According to r2SCAN+rVV10, a shorted capacitor of polar (Pca21) Hf0.5Zr0.5O2 (001) between Si-ended CoSi2(001) electrodes (8 cation planes thick, ordered alloy, fluorite-type CoSi2 strained to fit the film, abrupt single-domain model, polarization counted from cubic fluorite, with 1/2 N added for each outermost cation at its top interface, polarized toward the top interface, at the interface that the polarization points away from) (remark: not checked against measurements; the electrode is strained by up to 5.1%) has an O(film)–Si(electrode) contacts per unit interface area of 7.6 per nm², a closest O(film)···Si(electrode) contact of 1.68 Å, a mean contact distance d(O_film–Si_electrode) of 1.68 Å, a Zr(film)–Si(electrode) contacts per unit interface area of 11.4 per nm², a closest Zr(film)···Si(electrode) contact of 3.13 Å and a mean contact distance d(Zr_film–Si_electrode) of 3.30 Å.